crystal & case & theory & remark & (0/-1) charge transition level above the VBM of amorphous Hf$_{0.5}$Zr$_{0.5}$O$_{2}$ [eV] \\
\hline
near-interfacial V_O defect with one F atom added, a-Hf$_{0.5}$Zr$_{0.5}$O$_{2}$ on a-SiO$_{2}$ & 0.3 Å into the amorphous Hf0.5Zr0.5O2 from interface 1 & TASK & one site in one model; a metastable level in HSE06; includes a wider rearrangement of the stack; its depth differs with its charge; the same calculation in HSE06 missed its lab check & 2.87 \\